hexagonal Pt3U in P63/mmc, no. 194 by optB86b-vdW+SOC -> magnetic moment 0.22 μB/atom
UPdSn in P63/mmc, (10-10) surface, 17.0 Å film by PBEsol+D3(BJ) -> magnetic moment 0.91 μB/atom
tetragonal Cu3Ni4Zn in I4/mmm, no. 139, (100) facet, 4.0 Å thick by HISS -> magnetic moment 0.48 μB/atom
Co2IrW, (010) surface slab, ~9 Å thick ({10-10} of the parent hexagonal lattice), outermost Ir replaced by Rh by SOGGA (remark: doubtful) -> magnetic moment 0.29 μB/atom
Fe3Pt2Ni5 in P4/mmm by r2SCAN -> magnetic moment 1.33 μB/atom
tetragonal Fe4ScSi2 in P42/mnm, no. 136, (001) facet, 7.4 Å thick by HSE06 -> magnetic moment 1.62 μB/atom
tetragonal Al3Fe2Mn in P4/mmm, no. 123, (101) facet, 10.8 Å thick by r2SCAN -> magnetic moment 0.92 μB/atom
tetragonal EuGe2Rh2 in I4/mmm, no. 139, (100) facet, 8.2 Å thick by r2SCAN -> magnetic moment 1.38 μB/atom
Mn4GeS8 in F-43m, (001) surface, 4.6 Å film by r²SCAN+rVV10 -> magnetic moment 1.23 μB/atom
monoclinic In2MnS6Zr2 in C2/m, no. 12, (010) facet, 16.3 Å thick by PBEsol (remark: not the ground state) -> magnetic moment 0.45 μB/atom
trigonal BaCoO2 in P3121, no. 152, (10-10) facet, 11.5 Å thick by HSE06 -> magnetic moment 0.75 μB/atom
monoclinic EuGa in C2/m, no. 12, (001) facet, 5.2 Å thick by PBEsol+U+SOC -> magnetic moment 3.62 μB/atom
Zr5Fe4Rh in P4/mmm, (110) surface, 6.7 Å film by r2SCAN -> magnetic moment 0.49 μB/atom
cubic LiMn3Pt4Sn4 in P-43m, no. 215 by LDA -> magnetic moment 0.89 μB/atom
Mn10FeCoNi8 in I4/m by r2SCAN -> magnetic moment 2.34 μB/atom
trigonal CoNi3Pd4 in P3m1, no. 156, (11-20) facet, 6.6 Å thick by HISS -> magnetic moment 0.80 μB/atom
cubic CrGa2Ir in Fm-3m, no. 225, (110) facet, 10.7 Å thick by MS-B86bl -> magnetic moment 0.84 μB/atom
monoclinic Se4V3 in C2/m, no. 12, (010) facet, 5.0 Å thick by r2SCAN (remark: not the ground state; doubtful: this method may have relaxed the cell to another structure than the given one) -> magnetic moment 0.34 μB/atom
TiNiSi-type CoGeMn by r2SCAN -> magnetic moment 1.33 μB/atom [lab value: saturation moment per atom 1.38 μB (TiNiSi type)]
zircon-type O4VYb, (100) facet, 7.0 Å thick by r2SCAN -> magnetic moment 0.17 μB/atom
Y3Co2Zn in P4/mmm, (110) surface, 4.7 Å film by PBEsol+SOC -> magnetic moment 0.13 μB/atom
MoNi2Zn, (110) surface slab, thickness ~7 Å, Cr replacing the outermost Mo atoms by PBEsol -> magnetic moment 0.32 μB/atom
VSi2O6 in C2/c, (001) surface, 10.0 Å film by r²SCAN+rVV10 -> magnetic moment 0.11 μB/atom
tetragonal Cu2NiPd3 in P4/mmm, no. 123, (110) facet, 4.1 Å thick by HISS -> magnetic moment 0.32 μB/atom